[DFT-r2SCAN] Co4FeZr in F-43m, No. 216: density of states within about 0.4 eV of the Fermi energy = 0.917 states/eV per atom, degree of spin polarisation around E_F = -57.01 %, highest zone-center phonon frequency of the computed cell = 358.2 cm-1, largest atomic spin magnetic moment = 3.106 μB, mixing energy relative to ZrCo5 and ZrFe5 in the F-43m structure = -43.29 meV atom⁻¹
[HSE12] MgAl in Cmmm, on the lattice of MgZn (remark: doubtful: the k-mesh, or the interpolation on it, may be too coarse): density of states within about 0.4 eV of the Fermi energy = 0.297 states/eV per atom
[r²SCAN+SOC] AgCuLu4La2 in I4mm, No. 107: density of states within about 0.4 eV of the Fermi energy = 1.252 states/eV per atom, mixing energy relative to LaLu2Cu and LaLu2Ag in the P4mm structure = 11.08 meV atom⁻¹
[r²SCAN+D3(BJ)] CuRh2Ir2 in Cm, No. 8: density of states within about 0.4 eV of the Fermi energy = 0.990 states/eV per atom
[DFT (LDA)] TiYSi in P4/nmm, No. 129: density of states within about 0.4 eV of the Fermi energy = 1.105 states/eV per atom
[DFT-r2SCAN] RhCoO4 in P2/m, No. 10: density of states within about 0.4 eV of the Fermi energy = 0.653 states/eV per atom, degree of spin polarisation around E_F = -45.05 %, largest atomic spin magnetic moment = 0.553 μB
[HISS] ordered HfTa0.5Nb0.5Si in Immm, No. 71: density of states within about 0.4 eV of the Fermi energy = 0.325 states/eV per atom
[LDA (VWN)] Pt3Nb in Pm-3m, No. 221: density of states within about 0.4 eV of the Fermi energy = 1.165 states/eV per atom
[AM05] CuCoRuTi3 in P4mm, No. 99: density of states within about 0.4 eV of the Fermi energy = 0.950 states/eV per atom
[HSE03] Zn6Pd4ScZr in I4mm, No. 107: density of states within about 0.4 eV of the Fermi energy = 0.418 states/eV per atom
[WC] MgInGa4O8 in F-43m: density of states within about 0.4 eV of the Fermi energy = 0.088 states/eV per atom
[DFT-PBEsol] PbSnGeSi in I212121, No. 24: density of states within about 0.4 eV of the Fermi energy = 0.145 states/eV per atom, mixing energy relative to Sn2GeSi and Pb2GeSi in the I212121 structure = -1.260 meV atom⁻¹